Simulation summary

Formula & Symmetry & Method & Electron occupation of the 3d subshell per scandium atom & Occupied Sc 3d band center relative to the Fermi level [eV] & Electron occupation of the 4d subshell per palladium atom & Occupied Pd 4d band center relative to the Fermi level [eV] \\
\hline
Sc3Pd7 & C2/m, No. 12 & DFT-r2SCAN & 1.7 & -2.76 & 9.3 & -3.13 \\